We ran r2SCAN+rVV10 on NiCoMoS4 (P3m1) and found that its ΔEf is -0.64 eV/atom.
We ran r2SCAN+U on NiZrO3 (Cmcm) and found that its ΔEf is -2.72 eV/atom.
We ran r²SCAN on LaRh (Cmcm) and found that its ΔEf is -0.77 eV/atom. As measured, it has a formation enthalpy of -113 kJ/mol, or -0.584 eV/atom (298 K, high temperature calorimetry).
When TcClF3 (P-1) is calculated with r2SCAN+rVV10, the ΔEf is -1.98 eV/atom.
We ran r2SCAN+rVV10 on Au2Sc2SnS4 (Cm) and found that its ΔEf is -1.29 eV/atom.
When monoclinic Ni4B3 is calculated with r²SCAN, the ΔEf is -0.28 eV/atom. As measured, Ni4B3 (orthorhombic, Pnma) has a formation enthalpy of -179.1 kJ/mol (298 K).
We ran r2SCAN+U on manganous oxide (Pa-3) and found that its ΔEf is -1.87 eV/atom. Measurements on MnO (cubic, Fm-3m) find a formation enthalpy of -385 kJ/mol (298 K).
We ran r²SCAN on Nb4Si3 (C2/c) and found that its ΔEf is -0.66 eV/atom.
We ran r2SCAN+U+rVV10 on manganous bromide (R-3m) and found that its ΔEf is -1.26 eV/atom. Experimentally, MnBr2 (hexagonal, P-3m1) has a formation enthalpy of -384.9 kJ/mol (298 K).
When PtWCl6 (C2/m) is calculated with HSE06+D3, the ΔEf is -0.76 eV/atom.
We ran r2SCAN+rVV10 on PdGeAs2 (Pmc21) and found that its ΔEf is -0.25 eV/atom.
We ran r2SCAN+U on Lu2CuFeO5 (P31m) and found that its ΔEf is -2.75 eV/atom.
We ran r2SCAN+rVV10 on Tl4SnS4 (C2/m) and found that its ΔEf is -0.51 eV/atom.
When Ti6CuGa (P-4m2) is calculated with r²SCAN, the ΔEf is -0.19 eV/atom.
When ThScZrP2ON (R3m) is calculated with r²SCAN, the ΔEf is -2.11 eV/atom.
We ran r²SCAN on SrNbVO6 (P212121) and found that its ΔEf is -2.95 eV/atom.
We ran r²SCAN on Ba2InF7 (P4/mbm) and found that its ΔEf is -3.57 eV/atom.
We ran r²SCAN on Zr3O2 (Cm) and found that its ΔEf is -2.34 eV/atom.
We ran r²SCAN on AlPSe4 (I-4) and found that its ΔEf is -0.48 eV/atom.
We ran r2SCAN+rVV10 on Ti2Ni4P3 (Pm) and found that its ΔEf is -0.95 eV/atom.
When CaMnN2 (Fdd2) is calculated with r²SCAN, the ΔEf is -0.79 eV/atom.
When Hf2CdB3 (R-3m) is calculated with r²SCAN, the ΔEf is -0.82 eV/atom.
We ran r²SCAN on Ba3YInSb4 (C2) and found that its ΔEf is -1.11 eV/atom.
We ran r²SCAN on HfAgSn2 (C2) and found that its ΔEf is -0.16 eV/atom.